First-principles data

[rev-vdW-DF2 with spin-orbit coupling] a 5-layer stack of BN in Ab Ba Cb Ba Ab stacking, sites lettered from the bottom, anions in capitals (remark: not checked against measurements): E_VBM(K) − E_vac (top side) = -5.950 eV, layer 1 character of the valence-band maximum (bottom layer = 1) = 0.00 %, layer 2 character of the valence-band maximum (bottom layer = 1) = 0.00 %, layer 3 character of the valence-band maximum (bottom layer = 1) = 100 %, layer 4 character of the valence-band maximum (bottom layer = 1) = 0.00 %, layer 5 character of the valence-band maximum (bottom layer = 1) = 0.00 %